DFT results

Calculations on TiPt₂S₃Se₃ in No. 8 (biaxially strained by -0.75% in the (001) plane) with RS-DDH yield a calculated direct band gap of 0.963 eV.
Calculations on Ti2Mn3Fe in R-3m with PBEsol yield a stiffness matrix element C13 of 154.5 GPa, a stiffness matrix element C33 of 369.3 GPa, a stiffness matrix element C44 of 82.44 GPa, a maximum local spin moment of 1.348 Bohr magnetons, a Poisson's ratio (Hill) of 0.338 and a polycrystalline P-wave velocity of 6.721 km/s.
Calculations on MoV₂B₆ in No. 191 with PBEsol (remark: without LO-TO splitting) yield a maximum zone-center phonon frequency (no LO-TO splitting) of 994 1/cm.
With r2SCAN-L, we obtain for NaAlSe₂ in No. 15 (biaxially strained by -0.8% in the (001) plane) a V/N of 24.3 Å^3/atom.
With TM, we obtain for MgTiF₆ in No. 225 (remark: doubtful) a hole effective mass (harmonic mean over directions) of 3.038 mₑ.
With r2SCAN, we obtain for HgPbSe₂ in No. 8 (at 4 GPa) a calculated density of 8.812 g/cm3, a mean NN distance of 2.634 Å and a mean distance between the lead site and the 4 closest atoms of 2.987 Å.
Calculations on V5Pd in Cmmm (at 1.5 GPa) with MS-PBEl (remark: doubtful: the cell may not be fully relaxed) yield an average DOS within approximately ±0.2 eV of the Fermi level of 0.913 states/eV per atom.
With PBEsol, we obtain for ordered Mg₀.₂Zn₀.₈O in No. 82 an E_f of -1.70 eV per atom.
With r2SCAN, we obtain for Mg₂Sc₂Co in No. 139 a calculated bandgap energy of 0.00 eV.
With r2SCAN, we obtain for AgGaC₄P₂N₂ in No. 35 a hole effective mass (harmonic mean over directions) of 2.019 mₑ.
Calculations on TiPdSi2 in Pmn21 with PBEsol yield a wavenumber of the lowest-lying optical phonon at the Brillouin zone centre (negative if imaginary) of 93.76 1/cm, an electron-phonon mass enhancement parameter λ of 0.456 and a conduction-electron mean free path at 300 K of 2.998 nm.
Calculations on YGeS in No. 129 with PBEsol yield a phonon contribution to the basal-plane electrical resistivity at 300 K of 16.27 μΩ-cm, a c-axis electron-phonon resistivity at 300 K of 271.8 μΩ-cm, an electron-phonon mass enhancement parameter λ of 0.587 and a conduction-electron mean free path at 300 K of 6.595 nm.
With PBEsol on HSE06 bands + SOC, we obtain for InAlSb2 in P3m1 a μ_h (⊥ c, 300 K) of 1647 cm² V⁻¹ s⁻¹, a mobility of holes in the c direction at 300 K of 394.4 cm² V⁻¹ s⁻¹, an average μ_h in the strain plane at 300 K of 1020 cm² V⁻¹ s⁻¹ and an out-of-plane hole mobility at 300 K (normal to the strain plane) of 1647 cm² V⁻¹ s⁻¹. Experimentally, Al0.5In0.5Sb (alloy, F-43m) has a hole mobility of 80 cm²/(V s) (298 K). Experimentally, In0.5Al0.5Sb (alloy, F-43m) has a hole mobility of 80 cm²/(V s) (298 K, p-type).
Calculations on HfZnCuAl in No. 216 with r2SCAN yield a V/N of 15.3 Å^3/atom.
With rigid-ion Morse (force field), we obtain for ZnSnO₃ in No. 12 an incompressibility of 150 GPa.
With LDA, we obtain for LiNi₂P₂ in No. 69 a calculated bandgap energy of 0.00 eV.
Calculations on CaMg₂Au₃ in No. 123 with rMS-RPBEl yield an average DOS within approximately ±0.2 eV of the Fermi level of 0.352 states/eV per atom.
With r2SCAN, we obtain for ordered MgS₀.₂Te₀.₈ in No. 160 an electron effective mass of 0.28 mₑ.
Calculations on Sr₃Fe₂PbO₉ in No. 164 with mBEEF (remark: doubtful: it includes the strain energy of another functional's geometry) yield an E_f of -2.07 eV per atom.
Calculations on SrAu₃Zn₂ in No. 191 with r2SCAN yield a V/N of 20.1 Å^3/atom.
Calculations on CuGaGe in F-43m with HISS yield a V/N of 16.3 Å^3/atom.
With HSE06, we obtain for MgHg3S2Te2 in R3m (-1% biaxial strain in the (0001) plane) a strain energy E_s of 1.583 meV per atom and an average in-plane normal stress (+ tensile, − compressive) of -0.850 GPa.
Calculations on ordered Sn₁.₅Si₁.₅Pb in No. 38 (at 1 GPa) with HSE06 (remark: without LO-TO splitting) yield a maximum zone-center phonon frequency (no LO-TO splitting) of 407 1/cm.
Calculations on ordered Ga₀.₅Al₁.₅AsBi in No. 156 (with the lattice vectors of GaAl₃As₂Sb₂) with HSE03 yield a calculated bandgap energy of 0.00 eV.